compound & symmetry & functional & enthalpy of mixing ΔH_mix from the F-43m end members ZnSe and ZnS [meV/atom] \\
\hline
Zn2SeS & P-4m2 & PBE & 10.30 \\